Computed values

With DD-PBE0 on HSE06 geometries, we obtain for Ge on Zr's site next to interstitial O in monoclinic ZrO2 (P21/c) (charge +1, spin 1/2, about C1 symmetry, nucleus: O with 1 O at 1.32 Å and 2 Zr at 2.21 to 2.84 Å, part of the defect and with the most spin) an isotropic hyperfine parameter a for ¹⁷O of -34.3 MHz, an A_dip(¹⁷O) (A∥ = A_iso + 2A_dip) of -80.8 MHz and a local spin population from Voronoi analysis of 0.456 electrons.